crystal  system  functional  remark  ΔE_a,app (covered − clean), with gas-phase reference states [eV]
reaction Ru(acac)2(CO)2* → Ru(CH3C(O)CHC(CH2)O)(acac)(CO)2* + H* on Ru(10-15) precovered with 5.9 NH per nm²  1.69 nm² cell, acac: acetylacetonate  optB88-vdW//rev-vdW-DF2  the same calculation in rev-vdW-DF2 missed its lab check on clean surfaces' barriers; the search may have missed a lower arrangement of the layer; it binds differently on the clean surface  1.47
reaction Ir(MeCp)(cod)* → Ir(MeCp)* + cod* on Ir(111) precovered with 1.2 (MeCp) per nm²  1.61 nm² cell, cod: 1,5-cyclooctadiene  RPBE//rev-vdW-DF2  a lower path, on which other bonds change too, may exist; DFT didn't follow the whole path; it binds differently on the clean surface; the clean surface's value is doubtful  0.88